DFT results

Compound & Symmetry & Case & Theory & Highest power factor over relaxation time (300 K) [×10¹⁰ W/(m K² s)] & Highest power factor over relaxation time (600 K) [×10¹⁰ W/(m K² s)] & Highest power factor over relaxation time (900 K) [×10¹⁰ W/(m K² s)] \\
\hline
InGeSe$_3$ & P$\bar{3}$1m & holes & HSE06 + SOC & 15 & 33 & 47 \\